Computed values

At the r²SCAN-D4/SMD//B3LYP-D4 with no outer waters level, the aqueous conversion of [La(C5H7O2)(OH)(H2O)4]⁺ (distorted pentagonal bipyramidal, singlet, ligand bound by 2 carbonyl O) to [La(C5H7O2)(OH)(H2O)3]⁺ (trigonal prismatic, singlet, ligand bound by 2 carbonyl O) (balanced by liquid water; ligand, in any protonation state: acetylacetonate) (remark: not checked against measurements) shows a standard free energy change ΔG° at 25 °C of 2.4 kJ mol⁻¹.
At the LC-ωPBE-D3(BJ)/SMD//B3LYP-D4 with no outer waters level, the aqueous conversion of [Bi(SO4)(OH)(H2O)5] (distorted pentagonal bipyramidal, singlet, ligand bound by 1 sulfuryl O) to [Bi(SO4)(OH)(H2O)3] (octahedral, singlet, ligand bound by 2 sulfuryl O) (balanced by liquid water; ligand, in any protonation state: sulfate) (remark: not checked against measurements) shows a standard free energy change ΔG° at 25 °C of -12.1 kJ mol⁻¹.
According to ωB97M-V/SMD//B3LYP-D4 with 12 explicit outer waters and a learned potential's vibrations, the aqueous conversion of [Cu(C6H4O2)2]³⁻ (tetrahedral, singlet, ligand bound by 4 phenolic O) to [Cu(C6H4O2)2]³⁻ (T-shaped, singlet, ligand bound by 3 phenolic O) (ligand, in any protonation state: catecholate) (remark: not checked against measurements; unsure by about 10 kJ/mol) has a standard free energy change ΔG° at 25 °C of 11.0 kJ mol⁻¹.
At the PBE0-D3(BJ)/SMD//B3LYP-D4 with no outer waters level, the aqueous conversion of [Fe(C2H8N2)2(H2O)2]²⁺ (octahedral, quintet, ligand bound by 4 amine N) to [Fe(C2H8N2)2(H2O)2]²⁺ (octahedral, singlet, ligand bound by 4 amine N) (ligand, in any protonation state: ethylenediamine) (remark: not checked against measurements) shows a standard free energy change ΔG° at 25 °C of 97.6 kJ mol⁻¹.
According to LC-ωPBE-D3(BJ)/SMD//B3LYP-D4 with no outer waters, the aqueous conversion of [Pd(C2HO4)(H2O)3]⁺ (square planar, singlet, ligand bound by 1 carboxyl O, protonated at carboxyl O) to [Pd(C2HO4)(H2O)2]⁺ (square planar, singlet, ligand bound by 2 carboxyl O, protonated at carboxyl O) (balanced by liquid water; ligand, in any protonation state: oxalate) (remark: not checked against measurements) has a standard free energy change ΔG° at 25 °C of 3.9 kJ mol⁻¹.
According to ωB97M-V/SMD//B3LYP-D4 with 12 explicit outer waters and a learned potential's vibrations, the aqueous conversion of [Mg(C2H4NO2)(OH)(H2O)3] (octahedral, singlet, ligand bound by 1 amine N and 1 carboxyl O) to [Mg(C2H4NO2)(OH)(H2O)4] (octahedral, singlet, ligand bound by 1 carboxyl O) (balanced by liquid water; ligand, in any protonation state: glycinate) (remark: not checked against measurements; unsure by about 10 kJ/mol) has a standard free energy change ΔG° at 25 °C of 15.0 kJ mol⁻¹.
At the ωB97M-V/SMD//B3LYP-D4 with 12 explicit outer waters and a learned potential's vibrations level, the aqueous conversion of [As(C4H3O6)(OH)]⁻ (trigonal pyramidal, singlet, ligand bound by 1 alcohol O and 1 carboxyl O, protonated at alcohol O) to [As(C4H3O6)(OH)(H2O)]⁻ (seesaw, singlet, ligand bound by 1 alcohol O and 1 carboxyl O, protonated at alcohol O) (balanced by liquid water; ligand, in any protonation state: L-tartrate) (remark: not checked against measurements; unsure by about 10 kJ/mol) shows a standard free energy change ΔG° at 25 °C of 2.0 kJ mol⁻¹.
At the PBE0-D3(BJ)/SMD//B3LYP-D4 with no outer waters level, the aqueous conversion of [Co(NO3)2(H2O)4]⁺ (octahedral, singlet, ligand bound by 2 O) to [Co(NO3)2(H2O)3]⁺ (pentagonal bipyramidal, quintet, ligand bound by 4 O) (balanced by liquid water; ligand, in any protonation state: nitrate) (remark: not checked against measurements) shows a standard free energy change ΔG° at 25 °C of -12.3 kJ mol⁻¹.
At the ωB97M-V/SMD//B3LYP-D4 with no outer waters level, the aqueous conversion of [RuO3(C2H5NO2)(H2O)] (trigonal bipyramidal, triplet, ligand bound by 1 amine N, protonated at carboxyl O) to [RuO2(C2H5NO2)(OH)2] (trigonal bipyramidal, singlet, ligand bound by 1 carboxyl O, protonated at amine N) (balanced by liquid water; ligand, in any protonation state: glycinate) (remark: not checked against measurements) shows a standard free energy change ΔG° at 25 °C of 0.9 kJ mol⁻¹.
According to LC-ωPBE-D3(BJ)/SMD//B3LYP-D4 with no outer waters, the aqueous conversion of [Cu(NO3)3(H2O)2]⁻ (square pyramidal, doublet, ligand bound by 3 O) to [Cu(NO3)3(H2O)]⁻ (square pyramidal, doublet, ligand bound by 4 O) (balanced by liquid water; ligand, in any protonation state: nitrate) (remark: not checked against measurements) has a standard free energy change ΔG° at 25 °C of -7.5 kJ mol⁻¹.
At the ωB97M-V/SMD//B3LYP-D4 with no outer waters level, the aqueous conversion of [Ce(C2H3O2)2(OH)(H2O)3] (distorted dodecahedral, doublet, ligand bound by 4 carboxyl O) to [Ce(C2H3O2)2(OH)(H2O)2] (pentagonal bipyramidal, doublet, ligand bound by 4 carboxyl O) (balanced by liquid water; ligand, in any protonation state: acetate) (remark: not checked against measurements) shows a standard free energy change ΔG° at 25 °C of 5.7 kJ mol⁻¹.
At the LC-ωPBE-D3(BJ)/SMD//B3LYP-D4 with no outer waters level, the aqueous conversion of [Ce(C10H13N2O8)(H2O)2] (distorted dodecahedral, doublet, ligand bound by 2 amine N and 4 carboxyl O, protonated at carboxyl O) to [Ce(C10H13N2O8)(H2O)] (pentagonal bipyramidal, doublet, ligand bound by 2 amine N and 4 carboxyl O, protonated at carboxyl O) (balanced by liquid water; ligand, in any protonation state: ethylenediaminetetraacetate) (remark: not checked against measurements) shows a standard free energy change ΔG° at 25 °C of 1.5 kJ mol⁻¹.